Simulation summary

Al4Ge4Te3S (space group Pm), on the lattice of Ga4Ge4Te3S; HSE12; theoretical smallest direct gap 1.451 eV
VPd4Au3 (space group Fmmm, orthorhombic), under biaxial strain of -1% in the (001) plane; r2SCAN (remark: doubtful: the cells may be in different spin or electronic states, so their differences needn't come from the stated change); density of states within about 0.4 eV of the Fermi level 0.674 states/eV per atom; largest spin moment on one atom 1.848 μB; energy relative to the unstrained cell 1.382 meV/atom; mean in-plane stress, positive in tension -1.393 GPa
Zn6Hg2S6TeSe (space group Imm2, orthorhombic), under biaxial strain of -1.6% in the (001) plane; PET-OMat-S (machine-learned potential); energy relative to the unstrained cell 2.623 meV/atom; mean in-plane stress, positive in tension -1.132 GPa
zinc monosulfide (space group P3m1, trigonal), under biaxial strain of +1% in the (10-10) plane; r2SCAN; hole mass (harmonic mean over directions) 0.474 m_e; energy relative to the unstrained cell 1.492 meV/atom; mean in-plane stress, positive in tension 1.381 GPa; vs experiment: unstrained ZnS (phase not stated): hole mass 0.58 m_e (300 K, zincblende and wurtzite not distinguished)
Ti5Al2C3 MAX phase, under uniaxial strain of -1% in the [11-20] direction; HSE06; theoretical band gap 0.00 eV
Hf2NbS5Te (space group Cm); r2SCAN; theoretical band gap 0.00 eV
AgCd2AlSe4 (space group Amm2); HSE12; theoretical band gap 0.57 eV
Mo4Rh8Co3Ni (space group Cm), +2% biaxial strain in the (010) plane, other dimensions held; PBEsol; net magnetic moment 0.14 μB/atom
hexagonal chromium disilicide, under uniaxial strain of +1% in the [0001] direction; SevenNet-l3i5 (machine-learned potential); lowest optical phonon at the zone centre (negative if imaginary) 124.1 cm⁻¹
AgIn5 (space group I4/mcm); LDA (remark: doubtful: it includes the strain energy of another functional's geometry); formation energy 0.01 eV/atom
Ti3Nb3Ge2Si (space group P-62m, hexagonal); PBEsol; formation energy -0.66 eV/atom
Zr6MnAu (space group Cmmm); r2SCAN; density 8.089 g/cm³; mean distance to the nearest neighbour 2.883 Å
C2H9N11O8 (space group C2/c, monoclinic), under an applied pressure of 2 GPa; rVV10; theoretical smallest direct gap 2.697 eV
Sr2IrInO6 (space group C2/m, monoclinic), under biaxial strain of +1.5% in the (001) plane; optB88-vdW; net magnetic moment 0.20 μB/atom
C3HClS3 (space group P21/c, monoclinic); r2SCAN+D3(BJ); formation energy 0.06 eV/atom
MgZnIn4O8 (space group Amm2, orthorhombic); HSE06; theoretical band gap 2.54 eV
RuIrCo (space group P3m1, trigonal); TM; theoretical band gap 0.00 eV
Ca2Al2Te5 (space group P-3m1, trigonal); PBEsol+D3 (remark: doubtful: it includes the strain energy of another functional's geometry); formation energy -0.87 eV/atom
IrRhCoCu (space group P3m1, trigonal); r2SCAN; density of states within about 0.2 eV of the Fermi level 0.630 states/eV per atom; mean Fermi velocity 4.987 10⁵ m/s; spin polarisation near the Fermi level -17.73 %; largest spin moment on one atom 2.139 μB
RbMgSb (space group P4/nmm, tetragonal); PBEsol; elastic constant C13 13.20 GPa; elastic constant C33 31.60 GPa; elastic constant C44 9.89 GPa; Poisson's ratio (Hill average) 0.242; longitudinal speed of sound in a polycrystal 3.260 km/s; transverse speed of sound in a polycrystal 1.902 km/s
RbCuSi2 (space group P42/mmc, tetragonal); PBEsol (remark: doubtful: it relaxed to a cell whose proportions differ from the given one's by over 8%; without LO-TO splitting); highest zone-center phonon frequency 696 cm-1
carbon (space group C2/m, monoclinic); TPSS; theoretical band gap 3.78 eV; vs experiment: C (diamond, Fd-3m): band gap 5.5 eV (298 K)
Na3Ag3As2 (space group R-3m, rhombohedral); PBEsol; formation energy -0.25 eV/atom
TaNbAu8Ag2 (space group P4/mmm, tetragonal); PBEsol; density of states within about 0.4 eV of the Fermi level 0.465 states/eV per atom
La4Ir3Ge (space group Pmm2), at 3 GPa; PBEsol; density of states within about 0.2 eV of the Fermi level 0.557 states/eV per atom
Mg2Zn2S2TeSe (space group Pm, monoclinic); r2SCAN; hole mass (harmonic mean over directions) 0.498 m_e; median energy of the optical transitions 6.265 eV
Ti4Si2CN (space group P-3m1, trigonal); optB88-vdW; formation energy -1.08 eV/atom
Heusler MnCo2Sn, under uniaxial strain of +2% in the [110] direction; PBEsol+DMFT; largest lasting moment of a d shell in the paramagnet 3.518 μB; largest instantaneous moment of a d shell 3.675 μB
TiWAlC (space group P-6m2, hexagonal); PET-MAD-S 1.6 (machine-learned potential); formation energy -0.51 eV/atom
BaTi2AlO6 (space group Cm), +2% uniaxial strain along [001]; r2SCAN; lattice constant a 9.178 Å; lattice constant b 5.585 Å; lattice constant c 5.417 Å; density 5.253 g/cm³; mean distance to the nearest neighbour 1.989 Å; shortest distance from Ba to its first shell of neighbours 2.458 Å
CaBeZn2S4 (space group I-42m, tetragonal); HSE06; onset of strong absorption (10 per μm) 4.479 eV; reflectance at 589 nm 15.58 %; refractive index at 589 nm 2.304; extinction coefficient at 589 nm 0.000; refractive index at 193 nm 2.919; extinction coefficient at 193 nm 1.953
selenious anhydride (space group P21, monoclinic); rev-vdW-DF2; theoretical band gap 2.83 eV